{"compound": "chalcopyrite zinc silicon arsenide", "method": "derived from AMSET without the carriers' screening of phonons (r²SCAN's bands fitted to HSE06's, with spin-orbit coupling), and from the phonons' Boltzmann equation (r²SCAN+rVV10)", "peak figure of merit with electrons at 600 K for the lattice scaled from 300 K": 0.305}